DFT results

single V adatom on the Ta(110) surface by r²SCAN+rVV10 -> shortest adatom–Ta bond length at the saddle point of the hop with the lowest activation energy 2.54 Å, saddle-point height over the outermost atom of the clean surface, lowest-energy hopping path 2.00 Å, Bader charge at the transition state for the most favourable hop 0.15 e, magnitude of the adatom's Hirshfeld magnetic moment (spin only) at the easiest hop's transition state 2.83 Bohr magnetons